{"formula": "M-type TaYO4", "case": "La_Ta center, 1 in 8", "xc": "TASK", "total magnetization of the cell [μB]": 2, "largest atomic spin magnetic moment [μB]": 0.530}
{"formula": "LaPO4", "sg": "P21/c", "case": "Cl substituting for O (site 2 of 4), 1 in 16", "xc": "optB88-vdW", "total magnetization of the cell [μB]": 1, "largest atomic spin magnetic moment [μB]": 0.249}
{"formula": "AgSbS2", "sg": "P-1", "case": "Mn_Ag center (2-fold site), 1 in 8", "xc": "r2SCAN+rVV10", "total magnetization of the cell [μB]": 4, "largest atomic spin magnetic moment [μB]": 4.232}
{"formula": "Zr2MnIn2S6", "sg": "C2/m", "case": "Cd_In center, 1 in 6", "xc": "LDA", "remark": "not the ground state; doubtful: the moment doesn't fit the electron count, so bands are partly filled on this k-mesh", "total magnetization of the cell [μB]": 14.29, "largest atomic spin magnetic moment [μB]": 4.209}